We ran ωB97M-V/SMD//B3LYP-D4 with no outer waters on [Cu(NH3)(OH)] dissolved in water (linear complex, total spin 0) and found that its Cu IAO atomic charge is 0.67 e, its intrinsic atomic orbital charge on the ammonia ligand is 0.15 e, its intrinsic atomic orbital (IAO) charge of the hydroxo ligand is -0.82 e and its highest IAO charge on any H atom is 0.369 e.